Calculated properties

Task: estimate the transition-state theory on optB88-vdW//r2SCAN+rVV10 result for the reaction O-H* + Si3H8 → O-SiH2(SiH3)* + SiH4 on a-SiO2 (4.1 OH/nm²) (supercell area 1.45 nm², p_gas = 10 Pa) (remark: r2SCAN+rVV10 missed its lab check on sticking probabilities; one patch of a glass that a learned potential made; the slab has a lower form; with estimated vibrations).
Answer: log10(net TOF / s⁻¹) at 150 °C, without competing reactions -13.4, log10(net TOF / s⁻¹) at 250 °C, without competing reactions -11.1, log10(net TOF / s⁻¹) at 350 °C, without competing reactions -9.5 and log10(net TOF / s⁻¹) at 450 °C, without competing reactions -8.4